First-principles data

Q: What does rev-vdW-DF2 give for the reaction Al(acac)(CH3)* → Al(CH3)* + acac* on Al/Cu-terminated η2-CuAl(001) (axes b < c < a) (acac: acetylacetonate)?
A: The transition-state Al–O bond length for the bond being broken is 3.25 Å, the transition-state imaginary-mode wavenumber with immobile slab atoms, sign dropped is 43 1/cm and the ΔZPE‡ (forward) is -0.03 eV.